Simulation summary

Q: What does LDA give for a cobalt atom occupying a gallium lattice site in 2H-GaP (1 in 18) (remark: doubtful: it includes the strain energy of another functional's geometry)?
A: The ΔE_sub is 1.70 eV.

Task: estimate the LDA result for a tantalum atom occupying a scandium lattice site in BaSc2S3 (P-3m1) (1 in 8) (remark: doubtful: it includes the strain energy of another functional's geometry).
Answer: ΔE_sub 3.12 eV

Q: What does r2SCAN give for a tellurium atom occupying a cadmium lattice site in hawleyite (CdS) (1 in 16)?
A: The ΔE_sub is 3.14 eV.

Q: What does PET-OMat-S+D3(BJ) (machine-learned potential) give for a tellurium atom occupying a sulfur lattice site (next to 2 Cd and 2 Zn) in CdZnS2 (I-4m2) (1 in 16)?
A: The ΔE_sub is 1.16 eV.

Q: What does PBEsol+D3(BJ) give for P substituting for Sb in La2CuSbS5 (Ima2) (1 in 4) (remark: doubtful: it includes the strain energy of another functional's geometry)?
A: The ΔE_sub is 0.64 eV.

Task: estimate the PBEsol result for Mo substituting for Al in B20 PtAl (P213) (1 in 16).
Answer: ΔE_sub 3.27 eV

Q: What does HSE06 give for a vanadium atom occupying a tungsten lattice site in omega-WB2 (1 in 16)?
A: The ΔE_sub is -1.45 eV.

Q: What does PET-MAD-S 1.6 (machine-learned potential) give for a bromine atom occupying a selenium lattice site (site 2 of 2) in Pb6SSe2Te3 (P3m1) (1 in 8)?
A: The ΔE_sub is -0.22 eV.

Q: What does PBEsol give for a germanium atom occupying a bismuth lattice site in Ca5Bi3 (P63/mcm) (1 in 12)?
A: The ΔE_sub is 0.62 eV.

Task: estimate the PET-OMat-S+D3(BJ) (machine-learned potential) result for a bismuth atom occupying a calcium lattice site in cubic CaF2 (1 in 8).
Answer: ΔE_sub 7.48 eV

Task: estimate the LDA result for an antimony atom occupying a tungsten lattice site in WAl5 (P6322) (1 in 8) (remark: doubtful: it includes the strain energy of another functional's geometry).
Answer: ΔE_sub 3.67 eV

Task: estimate the r2SCAN result for Cd substituting for Au in Pd2AuIn (P4/mmm) (1 in 8).
Answer: ΔE_sub -0.09 eV

Task: estimate the LDA result for a tin atom occupying a gallium lattice site (site 2 of 2) in Ga2AlB2P5 (Cm) (1 in 10) (remark: doubtful: it includes the strain energy of another functional's geometry).
Answer: ΔE_sub 1.87 eV

Q: What does r2SCAN give for Sr substituting for Rb in Rb2KCoH6 (Fm-3m) (1 in 8)?
A: The ΔE_sub is 0.12 eV.

Task: estimate the BEEF-vdW result for a cadmium atom occupying an aluminum lattice site (next to 6 Al, 2 Pt and 6 Rh) in Rh5PtAl6 (C2/m) (1 in 18).
Answer: ΔE_sub 1.97 eV

Q: What does MS-PBEl give for a copper atom occupying an iridium lattice site (14-fold site) in RuIr2NiAl4 (P4mm) (1 in 8) (remark: doubtful: it includes the strain energy of another functional's geometry)?
A: The ΔE_sub is 1.66 eV.

Task: estimate the BEEF-vdW result for a barium atom occupying a strontium lattice site in SrNbNO2 (P4mm) (1 in 8).
Answer: ΔE_sub 0.07 eV

Q: What does r2SCAN give for a germanium atom occupying a tin lattice site (site 3 of 3) in ScMn6Sn6 (P6/mmm) (1 in 18) (remark: doubtful)?
A: The ΔE_sub is 0.20 eV.

Q: What does MACE-MPA-0+D3(BJ) (machine-learned potential) give for a bismuth atom occupying an arsenic lattice site in CuGa3As2Se2 (P-4m2) (1 in 8)?
A: The ΔE_sub is 1.25 eV.

Q: What does r2SCAN give for a calcium atom occupying a palladium lattice site (site 3 of 3) in tetragonal PdS (1 in 16)?
A: The ΔE_sub is -2.60 eV.

Q: What does HSE06 give for Si substituting for P (site 4 of 6) in Ga5Al3P6As2 (Cm) (1 in 12) (remark: doubtful: it includes the strain energy of another functional's geometry)?
A: The ΔE_sub is 2.24 eV.

Task: estimate the MS-PBEl result for Si substituting for C in Ti3AuC (Cmcm) (1 in 6) (remark: doubtful: it includes the strain energy of another functional's geometry).
Answer: ΔE_sub 2.94 eV

Q: What does rVV10 give for P substituting for S (site 5 of 7) in W3Mo2S7Se3 (Cm) (1 in 14)?
A: The ΔE_sub is 1.72 eV.

Task: estimate the HSE06 result for a hafnium atom occupying a scandium lattice site in ScSi2 (C2/c) (1 in 16).
Answer: ΔE_sub -0.37 eV